[r2SCAN+D3(BJ)-ATM] rhombohedral V5Al2C3 (No. 166), sheared by +1.5% between the [1-100] and [11-20] axes: DOS near EF (about ±0.2 eV) = 0.501 states/eV per atom
[WC] tetragonal FePt6Ni (No. 123), (001) biaxial strain, ε = -1%: DOS near EF (about ±0.2 eV) = 1.113 states/eV per atom, largest local magnetic moment (spin contribution) = 3.150 μB
[PET-OMAD-S (machine-learned potential)] orthorhombic V5Ir (No. 65): arithmetic mean of the Voigt and Reuss shear moduli = 78.54 GPa, Young's modulus (Voigt–Reuss–Hill average) = 209.8 GPa, VRH Poisson's ratio = 0.336, polycrystalline longitudinal sound velocity = 5.776 km/s, transverse wave speed cT in a polycrystalline solid = 2.872 km/s, Debye temperature from elastic constants = 408.2 K
[PET-OMat-S (machine-learned potential)] orthorhombic Zr2N2Te (No. 71): lowest zone-center optical phonon frequency (negative if imaginary) = 24.44 1/cm